Computed values

When an O atom (bonded to 1 In and 2 Ga; 3.24 Å from the defect) at interstitial H (charge +1; as a hydroxyl; nearest metals Ga at 2.4 Å, Zn at 2.6 Å, Ga at 2.6 Å, In at 2.7 Å and In at 2.7 Å) in InGaZnO4 quenched into the amorphous state at 270 K ps⁻¹ is calculated with r2SCAN meta-GGA (remark: not checked against measurements; a learned potential made the glass; without the cell's charged background, about 0.2 eV higher per unit of positive charge; with the core hole its sign may differ), the initial-state chemical shift of the O 1s binding energy from its mean in the defect-free film is 0.56 eV and the initial-state O 1s core-level binding energy shift relative to the same atom in the defect-free structure is 0.04 eV.